First-principles data

Crystal & Method & Result \\
\hline
gas-phase oxidative-addition pathway from Ni(CO)3 + SiH4 to NiH(SiH3)(CO)3 & ωB97X-D3(BJ) & Hirshfeld charge on the Ni in the first reactant -0.04 e; Si-H distance (reacting bond in the second reactant) 1.48 Å; Si-H Mayer bond order (reacting bond in the second reactant) 0.96; Hirshfeld charge on the Si in the second reactant 0.29 e \\
O-transfer channel of the gas-phase Ni(CO)3 + N2O reaction leading to NiO(CO)3 + N2 & ωB97X-D3(BJ) & Hirshfeld charge on the Ni in the first reactant -0.04 e; N-O distance (reacting bond in the second reactant) 1.18 Å; N-O Mayer bond order (reacting bond in the second reactant) 1.74; Hirshfeld charge on the N at the reaction site in the second reactant 0.22 e \\
gas-phase oxidative-addition pathway from Ni(PF3)3 + HI to NiHI(PF3)3 & ωB97X-D3(BJ) & Hirshfeld charge on the Ni in the first reactant -0.19 e; I-H distance (reacting bond in the second reactant) 1.61 Å; I-H Mayer bond order (reacting bond in the second reactant) 0.99; Hirshfeld charge on the I in the second reactant -0.06 e \\
gas-phase oxidative-addition pathway from Ni(PF3)3 + SiH2Cl2 to NiH(SiHCl2)(PF3)3 & ωB97X-D3(BJ) & Hirshfeld charge on the Ni in the first reactant -0.19 e; Si-H distance (reacting bond in the second reactant) 1.47 Å; Si-H Mayer bond order (reacting bond in the second reactant) 0.94; Hirshfeld charge on the Si in the second reactant 0.35 e \\